Computed values

Compound; Space group; Case; Method; Remark; Result; experimental value
orthorhombic F5NiRb2; Cmcm; -; PBE+U; -; largest single-site spin moment (m_max) 1.010 μB; -
rhombohedral N6NbTa5; R3; under 3 GPa pressure; DFT-PBEsol; -; volume per atom 12.7 A^3/atom; -
NaCl-type CsF; -; under 3 GPa pressure; WC; -; CBM effective mass 0.58 m₀; -
trigonal ordered WS0.5Se0.5Te; P3m1; (0001)-plane biaxial strain: -3%; SevenNet-0+D3(BJ) (machine-learned potential); -; "strain energy 18.93 meV atom⁻¹; mean in-plane stress σ∥ (positive = tensile) -4.913 GPa"; -
rhombohedral FeNiO6Si2; R-3; (0001)-plane biaxial strain: +2%; MACE-MPA-0 (machine-learned potential); -; "strain energy 7.223 meV atom⁻¹; mean in-plane stress σ∥ (positive = tensile) 5.088 GPa"; -
cubic AlIr2Mg; Fm-3m; with the lattice vectors of MgIr2Si; PET-OMat-S (machine-learned potential); without LO-TO splitting; highest-frequency Γ mode without LO–TO splitting 375 1/cm; -
rock-salt SbSn; -; +2% strain along the [111] axis, no transverse cell relaxation; DFT-PBE; -; strain energy 1.729 meV atom⁻¹; -
tetragonal Br2ClCsPb; P4/mmm; uniaxially strained by -4.5% along [100]; PBE+D3(BJ); -; "hole eff. mass (directional harmonic avg.) 0.135 m₀; strain energy 15.96 meV atom⁻¹; uniaxial normal stress (compression negative) -3.058 GPa"; -
BaH2; Pnma; +1.2% uniaxial strain along [100]; DFT-PBEsol; without LO-TO splitting; highest-frequency Γ mode without LO–TO splitting 968 1/cm; -
orthorhombic AlB5N6; Amm2; under 1.5 GPa pressure; PBE+D3(BJ); doubtful; hole eff. mass (directional harmonic avg.) 1.125 m₀; -
monoclinic GeMgO3; Cm; -; DFT-PBE; -; "density ρ 4.284 g cm⁻³; average nearest-neighbor distance 1.847 angstrom; lattice parameter a 12.70 angstrom; unit cell dimension b 3.005 angstrom; cell length c 6.062 angstrom; lattice angle β of the conventional cell 103.8 °"; GeMgO3 (ilmenite, R-3): density 4.97 g/cm³
Si5Ge4Sn; R3m; -; DFT (LDA); -; volume per atom 22.1 A^3/atom; -
β-GaLiO2; -; -; DFT-PBE; -; CBM effective mass 0.40 m₀; -
Ba2CaMoO6; Fm-3m; -1.5% biaxial strain in the (001) plane; SCAN; doubtful; hole eff. mass (directional harmonic avg.) 1.808 m₀; -
rhombohedral Al3O6Sc; R3; -; BLYP; doubtful; hole eff. mass (directional harmonic avg.) 1.091 m₀; -
Rb5AgTe3; P-62m; on the lattice of K5AgTe3; DFT-PBEsol; -; "average nearest-neighbor distance 3.152 angstrom; mean first-shell distance ⟨R⟩ for the Rb site 3.562 angstrom"; -